DFT results

compound, symmetry, case, functional, longest As–X distance (X = first-shell neighbor) [Å]
InAlAsSb, Pm, "ε_[100] = +0.75%, uniaxial", r2SCAN, 2.712